Task: estimate the rev-vdW-DF2 result for the reaction Si3H8* → SiH3SiH2SiH2* + H* on Co/Si-terminated CoSi(100) precovered with 1.9 (Cp) per nm² (1.56 nm² cell).
Answer: Si-H separation at the saddle point for the dissociating bond 2.20 angstrom, transition-state imaginary-mode wavenumber with immobile slab atoms, sign dropped 447 cm^-1, net charge on the adsorbate at the saddle point (Bader partitioning) -0.17 e and zero-point energy correction to the forward activation energy -0.06 eV